Calculated properties

KFeS3 (space group R-3m, #166) / r²SCAN / mean atomic volume: 21 Å³/atom
LaRu2Si2 (space group I4/mmm, #139) / HSE / mean atomic volume: 18 Å³/atom